{"formula": "monoclinic HfO2", "sg": "P21/c", "case": "Y on Hf's site next to Zr on Hf's site, charge 0, spin 1/2, about C1 symmetry, nucleus: O with 2 Hf at 2.14 to 2.16 Å and 1 Y at 2.37 Å, with the most spin", "xc": "PBEsol on HSE06 geometries", "¹⁷O isotropic hyperfine coupling constant [MHz]": -16.9, "axial component of the ¹⁷O hyperfine tensor, (A∥ − A_iso)/2 [MHz]": -67.4, "e²qQ/h for ¹⁷O [MHz]": -7.53, "net unpaired spin inside the atomic Voronoi polyhedron [electrons]": 0.462}